- CdZnSSe (Pmm2): PET-OMat-S (machine-learned potential) shear modulus (Hill average) 22.51 GPa, Young's modulus (Hill average) 59.34 GPa, Poisson's ratio (Hill average) 0.318, longitudinal speed of sound in a polycrystal 4.177 km/s, transverse speed of sound in a polycrystal 2.156 km/s, elastic Debye temperature 246.6 K
- C1 Hf1 N2 Zr2 (Immm): DFT-PBE density of states within about 0.2 eV of the Fermi level 0.272 states/eV per atom
- ZrWC (P3m1), Mn substituting for Zr, 1 in 9: DFT-PBEsol (remark: doubtful: it includes the strain energy of another functional's geometry) substitution energy 1.49 eV
- Se2 Zr1 (P-3m1), biaxially strained by +1% in the (0001) plane: PBE+D3(BJ) lattice constant a 3.776 Å, lattice constant c 6.012 Å; vs lab value: unstrained Se2 Zr1 (CdI2 type, P-3m1): a = 3.79, c = 6.18 Å
- F4 Sn1 (I4/mmm): HSE06@PBE calculated smallest direct gap 5.841 eV
- O1-NiO2 (P-3m1), two-dimensional (2D) nanosheet, thickness of 2 layers: DFT (LDA) electron affinity 7.53 eV
- Bi2 Ca1 Mg2 (P-3m1), (0001) surface plane, 15.2-Å-thick slab: DFT (r2SCAN) ionization energy 3.90 eV
- CuPt-ordered In0.5Ga0.5As (R3m), Sn atom occupying an In lattice site (Sn_In), 1 out of 7: MACE-MPA-0 (machine-learned potential) substitution energy 0.67 eV